First-principles data

Measurements on unstrained SiC (2H, P63mc) find an electronic permittivity of 6.84 (along c) and a refractive index of 2.6686 (at 500 nm). Measurements on unstrained SiC (moissanite, P63mc) find a size of the birefringence of 0.043 (synthetic). Within GGA-PBE, 2H-SiC (ε$_{biax}$ = +3% in the (0001) plane) is found to have a frequency of the lowest Γ-point optical mode (negative values denote imaginary frequencies) of 257.1 1/cm, an average ε$_∞$ of 7.233, a mean long-wavelength refractive index of 2.689 and a birefringence Δn (n$_e$ − n$_o$) of 0.017.